Compound	Symmetry	Functional	Hole effective mass (harmonic mean over directions) [m0]
SrMgOTe	P63mc	r2SCAN	0.503